Simulation summary

SrAu₃Ga₂ (P6/mmm, #191) by r2SCAN meta-GGA (remark: doubtful) → average volume per atom 20.7 Å3/atom
chalcopyrite magnesium germanium arsenide by r2SCAN meta-GGA → average volume per atom 24.6 Å3/atom